Computed values

At the HSE06-D3(BJ)//r²SCAN+rVV10 with a CCSD(T) cluster correction level, the etch step (*N)2(*NH)SiF + CF4(g) → (*N)2SiF2 + *NH(CF3) (CF4 breaking the Si-N back bond (to *NH)) on (0001) surface of β-Si3N4 terminated by F (6.0 nm⁻²) and NH (6.0 nm⁻²) (computational cell spanning 1.50 nm² in the surface plane) (remark: not checked against measurements) shows a reactant adsorption energy (negative if bound) of -0.18 eV and an E(product) − E(separated reactants) of 2.88 eV.
At the DFT-r2SCAN level, a Ga atom (neighbours O at 1.81, 1.83, 1.84 and 1.90 Å; nearest metal Zn at 3.00 Å) in amorphous In-Ga-Zn oxide (In:Ga:Zn = 3:2:1) (defect-free, quenched sample 7) (remark: not checked against measurements; a learned potential made the glass) shows a Ga 1s binding energy shift in the initial-state approximation, relative to the Ga mean in the pristine film of 0.18 eV.
According to RPBE + harmonic transition-state theory on rescaled r²SCAN geometries and vibrations, interstitial boron diffusion in orthorhombic Ni1 Si1 (space group Pnma, no. 62) ([001] direction, where diffusivity is lowest) (remark: not checked against measurements; the barrier for three-dimensional diffusion is at rougher settings; one hop wasn't confirmed by a DFT saddle, so a barrier may be higher; most of the impurity would be trapped at vacancies, so a measured diffusivity would be lower) has a log10 of the diffusion coefficient in m²/s at 100 °C of -19.3, a log10 of the diffusion coefficient in m²/s at 400 °C of -13.5, a log10 of the diffusion coefficient in m²/s at 800 °C of -10.8, an apparent activation energy of the diffusion coefficient at 400 °C of 0.97 eV and a common logarithm of the diffusion frequency factor D₀ in m²/s at 400 °C of -6.2.
At the PBEsol on HSE06 geometries level, N on As's site next to S on As's site in zinc-blende GaAs (space group F-43m) (charge 0, spin 1/2, about Cs symmetry, nucleus: Ga with 4 As at 2.45 to 2.47 Å, 4.36 Å from the atom with the most spin, mean of 2 alike) (remark: this charge is never the stable one; probably depends on the cell's size) shows a net spin within the atom's Voronoi cell of 0.013 electrons.
According to rev-vdW-DF2, H substituting for one Mo atom at a depth of 4.4 Å in Mo(110) (H relaxed to one side of the vacancy, including the energy of vacancy formation) has a vertical offset of H above the highest atoms of the clean substrate of -4.48 angstrom, an off-site displacement of H of 1.28 angstrom, a nearest H–Mo separation of 1.91 angstrom, a Bader charge on H of -0.36 e and a maximum atomic displacement d_max in the host of 0.09 angstrom.
According to DFT-PBEsol, the Ag solute atom at the (111) surface of cubic Al (space group Fm-3m, no. 225) (Ag adatom attached to the close-packed B-type step (triangular microfacet) of unreconstructed vicinal (332), terrace width 13.1 Å, one Ag per 8.5 Å of step) (remark: converged only to about 0.04 eV) has a work function change relative to the clean surface of 0.03 eV.
At the transition-state theory with Eckart tunneling on r²SCAN-D4//ωB97X-D3(BJ) level, the gas-phase protolysis Ga(CH3)3 + (CH3)3CNH2 → Ga((CH3)3CNH)(CH3)2 + CH4 (remark: the same calculation in ωB97M-V missed its lab check on rates) shows a common logarithm of the high-pressure limiting rate coefficient in cm³ molecule⁻¹ s⁻¹ at 100 °C of -20.9, a common logarithm of the high-pressure limiting rate coefficient in cm³ molecule⁻¹ s⁻¹ at 200 °C of -19.8, a common logarithm of the high-pressure limiting rate coefficient in cm³ molecule⁻¹ s⁻¹ at 300 °C of -19.0 and a common logarithm of the high-pressure limiting rate coefficient in cm³ molecule⁻¹ s⁻¹ at 400 °C of -18.3.
At the HSE06 on r²SCAN geometries level, Sc_Si substitutional defect at a 30° Shockley partial with Si core in cubic C1 Si1 (space group F-43m, no. 216) (Burgers vector 1/6⟨112⟩, line along ⟨110⟩, glide plane (111), core structure: glide set, with its core atoms paired along the line, one defect per 12.3 Å of line) (remark: the same calculation in r2SCAN missed its lab check in Si) shows a binding energy to the dislocation (positive = attractive) for a mid-gap Fermi level, charge state +1 at the core and -1 in the bulk of 1.79 eV and a binding energy to the dislocation in charge state -1 (positive = attractive) of 1.17 eV.